## SiS2 in Pa-3, (001) surface, 11.4 Å film
MS2 results
remark: doubtful: the cells may differ in a second way, such as a distortion that only some of them made, so their differences needn't come from the stated change
CBM depth below vacuum: 3.32 eV

## B3 ZnO, (110)-oriented surface, film thickness 4.9 Å
PBE results
CBM depth below vacuum: 4.39 eV
expt.: ZnO (P63mc): electron affinity = 4.17 eV (conduction band minimum relative to vacuum)

## ordered Cd0.5Hg0.5S0.5Se0.5 in No. 160, (11-20)-oriented surface, film thickness 6.5 Å
PBE results
CBM depth below vacuum: 4.45 eV

## LaAgZnAs2 in No. 156, (11-20)-oriented surface, film thickness 8.6 Å
PBE+D3(BJ) results
CBM depth below vacuum: 3.08 eV

## PbCdSSe in No. 160, (11-20)-oriented surface, film thickness 4.0 Å
r2SCAN results
CBM depth below vacuum: 3.22 eV

## ordered ZrNCl0.5Br0.5 in No. 160, two-dimensional (2D) nanosheet, layer count 3
PBE+D3(BJ) results
remark: doubtful
CBM depth below vacuum: 5.40 eV

## InGaTe5 in No. 82, (100)-oriented surface, film thickness 11.9 Å
HSE06@PBE results
CBM depth below vacuum: 4.11 eV

## Ga2AlN3 in P3m1, (11-20) surface, 9.5 Å film
LDA results
CBM depth below vacuum: 4.16 eV

## BN, two-dimensional (2D) nanosheet
PBEsol results
CBM depth below vacuum: 1.24 eV

## KF in No. 225, (001)-oriented surface, film thickness 8.1 Å
PBEsol results
CBM depth below vacuum: 0.74 eV

## CdO, (110) thin film, roughly 9 Å in thickness, outermost Cd sites occupied by Mg
r2SCAN results
CBM depth below vacuum: 4.28 eV

## HfSSe in No. 156, two-dimensional (2D) nanosheet, layer count 4
HSE06@PBE results
remark: doubtful: the k-mesh, or the interpolation on it, may be too coarse
CBM depth below vacuum: 4.73 eV

## Sr3CrN3 in No. 176, (0001)-oriented surface, film thickness 10.5 Å
PBE results
remark: doubtful
CBM depth below vacuum: 2.25 eV

## PdPtTe2 in No. 160, (11-20)-oriented surface, film thickness 4.0 Å
PBE results
CBM depth below vacuum: 4.96 eV

## HfZrS4 in P2/m, sheet, 2 layers
HSE06 results
CBM depth below vacuum: 5.08 eV

## KAgTe in No. 129, (100)-oriented surface, film thickness 11.8 Å
r2SCAN+D4 results
CBM depth below vacuum: 2.40 eV

## BiSbSe3 in No. 160, two-dimensional (2D) nanosheet, layer count 2
PBE+D3(BJ) results
remark: doubtful
CBM depth below vacuum: 4.95 eV

## ScN, (001) film, about 9 Å thick, with Y for the outermost Sc
PBE results
CBM depth below vacuum: 2.15 eV

## Al2GeSiO7 in No. 8, (010)-oriented surface, film thickness 3.9 Å
r2SCAN+D3(BJ)-ATM results
remark: doubtful: the cell's symmetry or starting geometry may have kept it from a lower structure
CBM depth below vacuum: 4.08 eV

## ordered InSe0.5S0.5 in No. 8, two-dimensional (2D) nanosheet, layer count 3
LDA results
CBM depth below vacuum: 4.28 eV

## SrCa2F6, (110) thin film, parent-cubic {111} orientation, thickness of about 10 Å, with replacement of the outermost fluorine by chlorine
PBE results
CBM depth below vacuum: 3.03 eV

## MoW2S6 in No. 8, two-dimensional (2D) nanosheet, layer count 2
PBE results
CBM depth below vacuum: 4.04 eV

## Ga2SeS, sheet
HSE06 results
remark: doubtful
CBM depth below vacuum: 3.32 eV

## Cu2SO4 in No. 70, two-dimensional (2D) nanosheet, layer count 3
r2SCAN+D3(BJ) results
CBM depth below vacuum: 3.37 eV

## CsInSe3 in No. 14, (010)-oriented surface, film thickness 11.8 Å
HSE06@PBE results
CBM depth below vacuum: 2.74 eV

## MgO, (001) film, about 8 Å thick, with Cd for the outermost Mg
PBE+D3 results
CBM depth below vacuum: 2.51 eV

## hexagonal perovskite CsMgCl3, (11-20)-oriented surface, film thickness 14.9 Å
PBE results
CBM depth below vacuum: 2.08 eV

## Al2O3 in No. 60, (010)-oriented surface, film thickness 4.8 Å
PBE+D3(BJ) results
CBM depth below vacuum: 3.77 eV
expt.: Al2O3 (amorphous): electron affinity = 3 eV

## GeBi2Se2Te2 in R3m, sheet, 1 layer
rev-vdW-DF2 results
remark: doubtful
CBM depth below vacuum: 4.63 eV

## InGaS3 in R32, (10-10) surface, 3.7 Å film
PBE results
CBM depth below vacuum: 4.51 eV

## wurtzite ZnS in P63mc, (10-10) surface, 13.1 Å film
HSE06@PBE results
CBM depth below vacuum: 3.37 eV
expt.: ZnS (zincblende, F-43m): electron affinity = 3.9 eV

## PbBr2 in R-3m, sheet, 1 layer
rev-vdW-DF2 results
CBM depth below vacuum: 4.41 eV